Calculated properties

MgBe₅S₂Te₄ (#156), +3% strain along the [0001] axis, no transverse cell relaxation by PBEsol+D3(BJ) -> strain energy 8.009 meV per atom, stress along the uniaxial loading direction (positive for tension) 4.197 GPa
SnBi4S7 (P-3m1), +2.4% uniaxial strain along [11-20], other dimensions held by r2SCAN+rVV10 -> strain energy 4.231 meV per atom, stress along the uniaxial loading direction (positive for tension) 2.147 GPa